| compound | space group | system | functional | result |
|---|---|---|---|---|
| Cd2Hg2SeTe3 | Pmm2 | - | r2SCAN0 | computed widest gap near the Fermi level 1.495 eV; computed gap between filled and empty levels 1.495 eV |
| intermetallic NbWMo3 | I4mm | (100) slab, thickness t = 7.9 Å | r²SCAN | density of states within about 0.2 eV of the Fermi level 0.919 states/eV per atom |